Computed values

Q: What does DFT (r2SCAN) give for Al₁₃V (space group #12)?
A: The electronic density of states at the Fermi level N(E_F) is 0.38 per eV per atom.

Q: What does r2SCAN+SOC give for YSb3Se6 (space group P21/m)?
A: The valence-band spin splitting Δ_v is 0.00 meV, the spin-splitting parameter α of the valence band is 0.00 eV Å, the conduction band spin-splitting energy is 0.00 meV and the CB spin-splitting coefficient α is 0.00 eV Å.

Q: What does r2SCAN+rVV10 give for CdTl₂Cl₄ (space group #55)?
A: The calculated direct band gap is 3.21 eV and the bandgap calculated with spin–orbit coupling (SOC) is 3.02 eV.

Q: What does DFT (r2SCAN) give for Cr₂Ca₃Li₄N₆ (space group #12)?
A: The average Bader volume of Li is 3.0 Å3, the average Bader volume of Ca is 12.6 Å3, the average Bader volume of Cr is 8.7 Å3 and the average Bader volume of N is 17.6 Å3.

Q: What does DFT (r2SCAN) give for Al₂Zn₅ (space group #127)?
A: The ε″ (interband, 3 eV) is 9.3 and the ε″ (interband, 5 eV) is 1.9.

Q: What does DFT (r2SCAN) give for InPd₅Mg₂ (space group #55)?
A: The V_zz at the Mg nucleus is -0.31 ×10²¹ V/m², the EFG asymmetry (Mg) is 0.71, the abs(C_Q) for Mg is 1.49 MHz, the max. NQR freq. (Mg) is 0.413 MHz, the V_zz at the In nucleus is 5.45 ×10²¹ V/m² and the EFG asymmetry (In) is 0.90.

Q: What does DFT (r2SCAN) give for SnRhY (space group #189)?
A: The modulus of rigidity is 44.0 GPa, the elastic modulus (E) is 117 GPa, the lateral contraction ratio ν is 0.33, the theoretical density is 8.21 g/cm3, the bulk modulus is 115 GPa and the A^U is 0.63.

Task: estimate the DFT (r2SCAN) result for AgNp4O12 (space group P-1).
Answer: total spin moment M_spin with spin–orbit coupling (SOC) 0.91 μB per formula unit

Q: What does DFT (r2SCAN) give for La2CoRh4P3 (space group P-4m2)?
A: The electronic density of states at the Fermi level N(E_F) is 0.57 per eV per atom.

Task: estimate the r2SCAN+U result for SnCrLiF₆ (space group #149).
Answer: absolute difference between majority- and minority-spin VBM energies 0.37 eV and energy of the other spin channel's band edge above the conduction band minimum 0.93 eV

Task: estimate the r2SCAN+rVV10 shifted to the HSE06 gap result for NaK₂As (space group #194).
Answer: RI at 589 nm (polarization ⊥ c) 3.05 and refractive index n_c at 589 nm 3.17

Task: estimate the DFT (r2SCAN) result for SnRh₄TiMg₂ (space group #123).
Answer: ε″ (interband, 0.5 eV) 24, ε″ (interband, 0.75 eV) 28, ε″ (interband, 1 eV) 26, ε″ (interband, 1.25 eV) 24, ε″ (interband, 1.5 eV) 22 and ε″ (interband, 2 eV) 21

Task: estimate the DFT (r2SCAN) result for Bi₃PdZr₅ (space group #193).
Answer: shortest Zr–Pd bond length 2.78 Å, shortest Zr–Zr bond length 2.96 Å and shortest Zr–Bi bond length 3.02 Å

Task: estimate the DFT (r2SCAN) result for Mg₃H₅F (space group #10).
Answer: shortest Mg–H bond length 1.93 Å and shortest Mg–F bond length 1.98 Å

Q: What does r2SCAN+rVV10 give for K2NaInSb2 (space group Cmce)?
A: The average net Bader charge per K atom is 0.76 e, the average net Bader charge per Na atom is 0.79 e, the average net Bader charge per In atom is 0.32 e and the average net Bader charge per Sb atom is -1.31 e.

Q: What does DFT (r2SCAN) give for La3Cu2In (space group P4/mmm)?
A: The shortest La–Cu bond length is 3.14 Å and the shortest La–In bond length is 3.43 Å.